{"compound": "PbSbS₂Br", "space_group": "#12", "method": "HSE06@PBE", "calculated min. direct gap [eV]": 2.012}
{"compound": "K₅Sr₂Sb₃", "space_group": "#139", "method": "PBE0", "calculated min. direct gap [eV]": 1.681}
{"compound": "Li₂BiNbO₆", "space_group": "#148", "system": "(0001) biaxial strain, ε = -0.5%", "method": "HSE06@PBE", "calculated min. direct gap [eV]": 2.990}
{"compound": "h-MgO", "space_group": "P63/mmc", "method": "GW (G₀W₀@LDA)", "calculated min. direct gap [eV]": 5.807, "observed": "MgO (Fm-3m): band gap 7.8 eV (direct)"}
{"compound": "GeSb2Se2Te2", "system": "sheet, +0.75% biaxial strain in its plane", "method": "HSE06@PBE", "remark": "doubtful: the step to a band edge, which was taken from another method's bands, may not hold here", "calculated min. direct gap [eV]": 1.094}
{"compound": "AlAs", "method": "HSE06", "calculated min. direct gap [eV]": 2.958, "observed": "smallest direct gap 3.02 eV (zincblende, 300 K)"}
{"compound": "AlB₃N₄", "space_group": "#187", "system": "pressure: 2 GPa", "method": "TASK", "calculated min. direct gap [eV]": 3.606}
{"compound": "Zn₂SSe", "space_group": "#156", "method": "PBEsol", "calculated min. direct gap [eV]": 1.457}
{"compound": "Sr2H3I", "space_group": "P-3m1", "system": "+2% uniaxial strain along [1-100]", "method": "HSE06@PBE", "calculated min. direct gap [eV]": 3.543}
{"compound": "MgPbO₂", "space_group": "#99", "system": "at the lattice parameters of MgSnO₂", "method": "HSE06@PBE", "calculated min. direct gap [eV]": 2.913}
{"compound": "Zr3Si3N8", "space_group": "R3", "system": "on the lattice of Ge3Si3N8", "method": "HSE06@PBE", "calculated min. direct gap [eV]": 2.967}
{"compound": "Al₄PAsSb₂", "space_group": "#160", "method": "PBEsol", "calculated min. direct gap [eV]": 0.487}
{"compound": "CsScMo₂O₈", "space_group": "#164", "system": "+0.5% uniaxial deformation along [11̄00]", "method": "HSEsol", "calculated min. direct gap [eV]": 5.072}
{"compound": "rock-salt CdS", "space_group": "#225", "method": "HSE06", "calculated min. direct gap [eV]": 2.833, "observed": "CdS (P63mc): band gap 2.42 eV (bulk)"}
{"compound": "SiSSe", "space_group": "#156", "system": "shear strain of +2.25% between the [11̄00] and [0001] directions", "method": "r2SCAN0", "calculated min. direct gap [eV]": 3.105}
{"compound": "Al₄P₃As", "space_group": "#38", "method": "HSE06", "calculated min. direct gap [eV]": 2.160}